DFT results

At the PBE level, CdK₄As₂ in R3̄m, No. 166 shows a formation energy of -0.4 eV per atom.
According to r2SCANh, RbNaMoO4 in Pna21 has a formation energy of -2.2 eV per atom.
According to r2SCAN, LaEu2Pt7B2 in R-3m has a formation energy of -0.9 eV per atom.
At the r2SCAN level, MnCa₄Te₅ in R3̄m, No. 166 shows a formation energy of -1.6 eV per atom.
At the r2SCAN level, Fe₂Mn₂Ba₄O₉ in C2, No. 5 shows a formation energy of -2.3 eV per atom.
According to r2SCAN, Cd₂CO₆Se in P2₁/m, No. 11 has a formation energy of -1.3 eV per atom.
At the PBE level, PdW₃Ta₅S in P4/nmm, No. 129 shows a formation energy of -0.3 eV per atom.
According to PBE, Li7SnGe in Cmmm has a formation energy of -0.3 eV per atom.
According to r2SCAN, Li8U3N8 in I-4m2 has a formation energy of -1.1 eV per atom.
According to r2SCAN, Ni₂ThSi₂ in I4/mmm, No. 139 has a formation energy of -0.9 eV per atom.
At the r2SCAN level, Sr(ClO₂)₂ (strontium chlorite) in Ccce, No. 68 shows a formation energy of -0.9 eV per atom.
At the r2SCAN level, AlNi₂Si in Pmc2₁, No. 26 shows a formation energy of -0.4 eV per atom.
According to r2SCAN, Sm2Rh2Cd in P4/mbm has a formation energy of -0.7 eV per atom.
At the r2SCAN level, WHgCa₂O₆ in P2₁/c, No. 14 shows a formation energy of -2.4 eV per atom.
At the r2SCAN level, YCrFeGe2 in I-4m2 shows a formation energy of -0.4 eV per atom.
At the PBE level, Nb₅C₃Te₄ in P3̄m1, No. 164 shows a formation energy of -0.5 eV per atom.
According to PBE, CaSiB₂O₆ in I4̄2d, No. 122 has a formation energy of -2.6 eV per atom.
At the r2SCAN level, Ni₅TiKAs₂ in P4/mmm, No. 123 shows a formation energy of -0.5 eV per atom.
According to PBE, Gd₂CSe in P6₃/mmc, No. 194 has a formation energy of -1.1 eV per atom.
According to r2SCAN, FeCu₃GeS₅ in P1, No. 1 has a formation energy of -0.5 eV per atom.
At the HSEsol level, MgCuLaS₃ in Cmcm, No. 63 shows a formation energy of -1.7 eV per atom.
At the HSE06 level, SrLa4ON4 in Immm shows a formation energy of -1.6 eV per atom.
According to r2SCAN, AuLa₃Sb₂Te₃ in Pmmn, No. 59 has a formation energy of -1.4 eV per atom.
According to r2SCAN, Mg₂Sc₂Li₃B₂ in P6̄m2, No. 187 has a formation energy of -0.3 eV per atom.
At the r2SCAN level, Sc(BF4)F2 in I-4 shows a formation energy of -3.6 eV per atom.
According to r2SCAN, FeKI₄ in P4/nbm, No. 125 has a formation energy of -0.8 eV per atom.
At the HSEsol level, RbAu (rubidium auride) in Fm3̄m, No. 225 shows a formation energy of -0.1 eV per atom.
According to r2SCAN+U, FeKF₅ in P4/mmm, No. 123 has a formation energy of -2.5 eV per atom.
At the PBE level, Pt₂HoGe₂ in P4/nmm, No. 129 shows a formation energy of -0.8 eV per atom.
At the r2SCAN level, Rb3CoS3 in P63/m shows a formation energy of -1.0 eV per atom.
At the PBE level, Co₄HfGe₂ in P4₂/mnm, No. 136 shows a formation energy of -0.3 eV per atom.
At the r2SCAN level, NaSi₂BO₆ in P4̄, No. 81 shows a formation energy of -2.8 eV per atom.